| crystal | symmetry | functional | result |
|---|---|---|---|
| Y4ZnIn3 | P4/mmm | r²SCAN | mean net atomic charge of Y from Bader analysis 1.42 e; mean net atomic charge of Zn from Bader analysis -1.42 e; mean net atomic charge of In from Bader analysis -1.42 e |
| CsNpI6 | R-3m | r2SCAN+U | density of electronic states at ε_F 0.43 per eV per atom |
| CeCuOTe | P21/m | r²SCAN | average volume of cerium atoms by Bader partitioning 19.3 Å3; average volume of copper atoms by Bader partitioning 14.6 Å3; average volume of oxygen atoms by Bader partitioning 13.3 Å3; average volume of tellurium atoms by Bader partitioning 32.9 Å3 |
| monoclinic Rb2Co(SO4)2·6H2O | P21/c | r2SCAN+U | saturation magnetic polarisation J_s 0.10 T |